Simulation summary

a regular Ge-Ge bond near the interface of nitrided GeO2 on Ge(001), 0.1 Å into the amorphous GeO2 from interface 2, at a site bonded to 3 Ge + 1 O
functional: HISS
remark: one site in one model; one charge is only metastable; the same calculation in HSE06 missed its lab check
defect level (0/-2) above EV of germanium: 1.64 eV